kesterite Ag<sub>2</sub>ZnSiS<sub>4</sub> by r2SCAN → lattice thermal conductivity in its best direction at 300 K by the Boltzmann equation in r2SCAN 0.82 W/(m K)